Computed values

crystal, symmetry, case, method, remark, result
SiH3N(CH3)2 adsorbed on Si-terminated tetragonal MoSi2(112) precovered with 4.0 N(CH3)2 per nm², -, in-plane cell area 1.24 nm², r2SCAN+rVV10//rev-vdW-DF2, the same calculation in rev-vdW-DF2 missed its lab check on clean surfaces; it binds differently on the clean surface, change in adsorption energy from the clean surface (positive if weaker) 0.98 eV
WC, P-6m2, "WC-type structure, under a constant hydrostatic pressure of 4 GPa, in tension along [0001], other stresses relaxed, stress and strain counted from the hydrostatic state", r²SCAN, past the first instability in r2SCAN, distance between the W-C neighbours that the load stretches most (at 15% tensile strain) 2.309 Å; distance between the W-C neighbours that the load stretches most (at 17.5% tensile strain) 2.330 Å; distance between the W-C neighbours that the load stretches most (at 20% tensile strain) 2.352 Å; distance between the W-C neighbours that the load stretches most (at 22.5% tensile strain) 2.373 Å; distance between the W-C neighbours that the load stretches most (at 25% tensile strain) 2.393 Å; distance between the W-C neighbours that the load stretches most (at 27.5% tensile strain) 2.415 Å